crystal, space group, case, functional, theoretical lowest direct bandgap [eV]
Si3C2Ge(110) surface, C2221, t_film = 13.6 Å, HSE03, 1.062